First-principles data

| crystal | space group | functional | remark | result |
|---|---|---|---|---|
| GdCuHg10Se4S8 | P1 | r²SCANh | - | maximum atomic magnetic moment μ_max 6.99 μB; saturation magnetization 0.13 T |
| Ti3VO6 | R-3 | r2SCAN | - | maximum atomic magnetic moment μ_max 1.79 μB; saturation magnetization 0.11 T; magnitude of the spin polarisation P at the Fermi energy 100 %; energy change from FM to the most stable non-FM ordering 27 meV per magnetic atom |
| Cr7IrTa8O32 | P-1 | r²SCAN+U | the magnetic order is undecided | maximum atomic magnetic moment μ_max 2.45 μB; saturation magnetization 0.07 T; energy change from FM to the most stable non-FM ordering -4 meV per magnetic atom |
| Zr2IrAl3 | P63/mmc | r2SCAN | - | maximum atomic magnetic moment μ_max 0.38 μB; saturation magnetization 0.16 T; magnitude of the spin polarisation P at the Fermi energy 31 %; energy change from FM to the most stable non-FM ordering 16 meV per magnetic atom |
| Fe2Si4O11 | P-1 | r²SCAN+U+rVV10 | - | maximum atomic magnetic moment μ_max 3.66 μB; saturation magnetization 0.00 T; energy change from FM to the most stable non-FM ordering -207 meV per magnetic atom |
| Ba3SiO | R-3 | r²SCAN+rVV10 | the magnetic order is undecided | maximum atomic magnetic moment μ_max 0.22 μB; saturation magnetization 0.00 T; magnitude of the spin polarisation P at the Fermi energy 0.00 %; energy change from FM to the most stable non-FM ordering -1 meV per magnetic atom |
| CsNi4Rh4Zn2As4 | P4/mmm | r²SCAN+rVV10 | the magnetic order is undecided | maximum atomic magnetic moment μ_max 0.12 μB; saturation magnetization 0.02 T; magnitude of the spin polarisation P at the Fermi energy 8 %; energy change from FM to the most stable non-FM ordering 1 meV per magnetic atom |
| Cu3HfTa3O12 | R-3 | r2SCAN | the magnetic order is undecided | maximum atomic magnetic moment μ_max 0.50 μB; energy change from FM to the most stable non-FM ordering 2 meV per magnetic atom |
| Cu3FeS4 | I-42m | r²SCAN+rVV10 | - | maximum atomic magnetic moment μ_max 3.24 μB; saturation magnetization 0.25 T; magnitude of the spin polarisation P at the Fermi energy 79 %; energy change from FM to the most stable non-FM ordering 113 meV per magnetic atom |
| Gd12Al17Si3O45N3 | P1 | r2SCAN | the magnetic order is undecided | maximum atomic magnetic moment μ_max 6.87 μB; saturation magnetization 0.00 T; energy change from FM to the most stable non-FM ordering -1 meV per magnetic atom |
| FeNiGa | P-3m1 | r2SCAN | - | maximum atomic magnetic moment μ_max 3.00 μB; saturation magnetization 0.95 T; magnitude of the spin polarisation P at the Fermi energy 1 %; energy change from FM to the most stable non-FM ordering 28 meV per magnetic atom |
| Ba3Rh2O9 | P63/mmc | r2SCAN | - | maximum atomic magnetic moment μ_max 1.06 μB; saturation magnetization 0.00 T; energy change from FM to the most stable non-FM ordering -82 meV per magnetic atom |
| LuHf2TaC4 | R-3m | r2SCAN | the magnetic order is undecided | maximum atomic magnetic moment μ_max 0.31 μB; saturation magnetization 0.00 T; magnitude of the spin polarisation P at the Fermi energy 0.00 %; energy change from FM to the most stable non-FM ordering -2 meV per magnetic atom |
| La2CeYTi2O10 | Pmn21 | r2SCAN | the magnetic order is undecided | maximum atomic magnetic moment μ_max 0.92 μB; saturation magnetization 0.05 T; energy change from FM to the most stable non-FM ordering 0.0 meV per magnetic atom |
| RbHfO3 | Pm-3m | r2SCAN | - | maximum atomic magnetic moment μ_max 0.34 μB; saturation magnetization 0.16 T; magnitude of the spin polarisation P at the Fermi energy 100 %; energy change from FM to the most stable non-FM ordering 26 meV per magnetic atom |
| PdIrO4 | P2/m | r2SCAN | - | maximum atomic magnetic moment μ_max 0.42 μB; saturation magnetization 0.00 T; magnitude of the spin polarisation P at the Fermi energy 0.00 %; energy change from FM to the most stable non-FM ordering -14 meV per magnetic atom |
| GdHf7O15F | P1 | r2SCAN | the magnetic order is undecided | maximum atomic magnetic moment μ_max 6.82 μB; saturation magnetization 0.28 T; energy change from FM to the most stable non-FM ordering 0.0 meV per magnetic atom |
| Ni6RuZn | P4/mmm | r2SCAN | - | maximum atomic magnetic moment μ_max 1.59 μB; saturation magnetization 0.71 T; magnitude of the spin polarisation P at the Fermi energy 32 %; energy change from FM to the most stable non-FM ordering 58 meV per magnetic atom |
| NiPd4Cu | P-3m1 | r2SCAN | the magnetic order is undecided | maximum atomic magnetic moment μ_max 1.15 μB; saturation magnetization 0.00 T; magnitude of the spin polarisation P at the Fermi energy 0.00 %; energy change from FM to the most stable non-FM ordering -1 meV per magnetic atom |
| ZnRhO3 | R-3 | r2SCAN | the magnetic order is undecided | maximum atomic magnetic moment μ_max 0.49 μB; saturation magnetization 0.22 T; magnitude of the spin polarisation P at the Fermi energy 99 %; energy change from FM to the most stable non-FM ordering 5 meV per magnetic atom |
| CsAgUTeS2 | Cmcm | r2SCAN | the magnetic order is undecided | maximum atomic magnetic moment μ_max 1.98 μB; saturation magnetization 0.12 T; energy change from FM to the most stable non-FM ordering 0.0 meV per magnetic atom |
| Ba3Ir2O9 | R-3c | r2SCAN | - | maximum atomic magnetic moment μ_max 0.95 μB; saturation magnetization 0.00 T; energy change from FM to the most stable non-FM ordering -80 meV per magnetic atom |
| PuBO3 | R-3c | r2SCAN | the magnetic order is undecided | maximum atomic magnetic moment μ_max 4.47 μB; saturation magnetization 0.88 T; energy change from FM to the most stable non-FM ordering 1 meV per magnetic atom |
| Sc6Ti20WC26 | Imm2 | r2SCAN | the magnetic order is undecided | maximum atomic magnetic moment μ_max 0.03 μB; saturation magnetization 0.02 T; magnitude of the spin polarisation P at the Fermi energy 1 % |
| CaNiFeO(PO4)2 | Pnma | r²SCAN+U | the magnetic order is undecided | maximum atomic magnetic moment μ_max 3.38 μB; saturation magnetization 0.28 T; energy change from FM to the most stable non-FM ordering -7 meV per magnetic atom |
| Y2CoSe | Cmcm | r2SCAN | - | maximum atomic magnetic moment μ_max 1.57 μB; saturation magnetization 0.00 T; magnitude of the spin polarisation P at the Fermi energy 0.00 %; energy change from FM to the most stable non-FM ordering -54 meV per magnetic atom |
| W7Mn5Zn2Si22 | P4/mmm | r2SCAN | - | maximum atomic magnetic moment μ_max 1.16 μB; saturation magnetization 0.00 T; magnitude of the spin polarisation P at the Fermi energy 0.00 %; energy change from FM to the most stable non-FM ordering -51 meV per magnetic atom |
| Cu6AuO8 | Immm | r2SCAN | - | maximum atomic magnetic moment μ_max 0.57 μB; saturation magnetization 0.08 T; magnitude of the spin polarisation P at the Fermi energy 47 %; energy change from FM to the most stable non-FM ordering -39 meV per magnetic atom |
| VAlB4 | Immm | r2SCAN | - | maximum atomic magnetic moment μ_max 0.88 μB; saturation magnetization 0.00 T; magnitude of the spin polarisation P at the Fermi energy 0.00 %; energy change from FM to the most stable non-FM ordering -40 meV per magnetic atom |
| KBa3Ir6O19 | R3 | r2SCAN | - | maximum atomic magnetic moment μ_max 0.38 μB; saturation magnetization 0.00 T; magnitude of the spin polarisation P at the Fermi energy 0.00 %; energy change from FM to the most stable non-FM ordering -9 meV per magnetic atom |
| Fe3As2 | C2/m | r2SCAN | - | maximum atomic magnetic moment μ_max 2.92 μB; saturation magnetization 0.80 T; magnitude of the spin polarisation P at the Fermi energy 11 %; energy change from FM to the most stable non-FM ordering -39.6 meV per magnetic atom |
| chromium molybdate (Cr2Mo3O12) | Pbcn | r2SCAN | - | maximum atomic magnetic moment μ_max 2.34 μB; saturation magnetization 0.00 T; energy change from FM to the most stable non-FM ordering -13 meV per magnetic atom |